First-principles data

| crystal | symmetry | method | result |
|---|---|---|---|
| Cu3Ir | Pmm2, orthorhombic | WC | density of states within about 0.2 eV of the Fermi energy 0.686 states/eV per atom |
| AlCuAg2 | Pmmm, orthorhombic | GGA-PBEsol | density of states within about 0.2 eV of the Fermi energy 0.277 states/eV per atom; mean magnitude of the group velocity on the Fermi surface 11.09 10⁵ m/s; G_Hill 31.83 GPa; isotropic Young's modulus in the Voigt–Reuss–Hill (VRH) scheme 88.01 GPa; VRH Poisson's ratio 0.382; polycrystalline longitudinal elastic wave velocity vl 4.424 km s⁻¹ |
| AlB2-type TaB2 | P6/mmm | HSEsol | density of states within about 0.2 eV of the Fermi energy 0.271 states/eV per atom; mean magnitude of the group velocity on the Fermi surface 10.55 10⁵ m/s |
| Mo3Ti | Fm-3m, cubic | r2SCAN+SOC | density of states within about 0.2 eV of the Fermi energy 0.777 states/eV per atom; mean magnitude of the group velocity on the Fermi surface 5.679 10⁵ m/s |